First-principles data

With DD-PBE0 on HSE06 geometries, we obtain for a substitutional zinc atom complexed with hydrogen in an interstitial position in Si (charge 0, spin 1/2, about C1 symmetry, nucleus: Si with 4 Si at 2.36 to 2.37 Å, 6.01 Å from the atom with the most spin) (remark: probably depends on the cell's size; the isotropic part lacks core polarization) an isotropic hyperfine constant a(²⁹Si) of -3.43 MHz and an axial spin-dipolar term b of the ²⁹Si A-tensor (A∥ = a_iso + 2b) of -4.17 MHz.
Calculations on chlorine incorporated on the carbon sublattice in 4H-SiC (4H polytype, charge +2, spin 1/2, on the hexagonal site of C, about Cs symmetry, nucleus: Si with 4 C at 1.89 to 1.91 Å and 1 Si at 2.63 Å, 2.63 Å from the atom with the most spin) with r²SCAN on HSE06 geometries (remark: rough, as it's sensitive to the k-mesh; the isotropic part lacks core polarization) yield an isotropic hyperfine constant a(²⁹Si) of 1.59 MHz and an axial spin-dipolar term b of the ²⁹Si A-tensor (A∥ = a_iso + 2b) of -1.13 MHz.
With HSE06, we obtain for F on O's site next to Sn on Si's site in α-quartz SiO2 (space group P3221) (charge 0, spin 1/2, about C1 symmetry, nucleus: Si with 4 O at 1.59 to 1.62 Å, 3.31 Å from the atom with the most spin) (remark: the isotropic part lacks core polarization) an isotropic hyperfine constant a(²⁹Si) of -6.55 MHz and an axial spin-dipolar term b of the ²⁹Si A-tensor (A∥ = a_iso + 2b) of -1.37 MHz.
Calculations on tin incorporated on the silicon sublattice in β-Si3N4 (charge -1, spin 1/2, about Cs symmetry, nucleus: Si with 4 N at 1.71 to 1.73 Å, 5.88 Å from the atom with the most spin, mean of 2 alike) with DD-PBE0 on HSE06 geometries (remark: this charge is never the stable one; the isotropic part lacks core polarization) yield an isotropic hyperfine constant a(²⁹Si) of -6.69 MHz and an axial spin-dipolar term b of the ²⁹Si A-tensor (A∥ = a_iso + 2b) of -0.31 MHz.